formula; space group; case; method; E_vac − E_VBM [eV]
CaOCl; -; two-dimensional (2D) nanosheet; HSE; 8.4
GaAl3N2P2; Cm; (010) surface plane, 3.5 Å thick layer; HSE; 6.3
K2CuIrH6; P-3m1; (11-20) surface plane, 8.4 Å thick layer; vdW-DF3-opt1; 3.7
Ba2SrSn2Sb4; C2/m; (010) surface plane, 5.3 Å thick layer; GGA-PBEsol; 3.2
In2AlNP2; Imm2; (010) surface plane, 3.9 Å thick layer; HLE16; 5.9
In2PBi; I-42d; (110) surface, 4.5 Å film; HISS+SOC; 5.2
Ag2HgGeS3Te; Cm; (010) surface plane, 8.0 Å thick layer; r²SCAN+D3(BJ); 6.0
Ca2CdBi2; Cmc21; (100) surface, 9.5 Å film; GGA-PBEsol; 3.9